MgPoO3 (Pnma); r²SCAN; mean electron mass: 0.66 m_e
Ta2Si2O8(SO4) (Cc); r²SCAN; mean electron mass: 6.00 m_e
rhombohedral Zn₅TeSe₄ (R3m, rhombohedral); r²SCAN; mean electron mass: 0.13 m_e
Zn3Co2Al4O12 (C2/m); r²SCAN+U; mean electron mass: 1.20 m_e
SrPa2S6 (P-31m); r²SCAN+rVV10; mean electron mass: 8.90 m_e
C17H13ClN2O (P-1); r²SCAN+rVV10; mean electron mass: 3.30 m_e
monoclinic C₉H₁₈ClNO₂ (P2₁, monoclinic); r²SCAN+rVV10; mean electron mass: 14.00 m_e
CaSn2F6 (P-1); r²SCAN+rVV10; mean electron mass: 1.10 m_e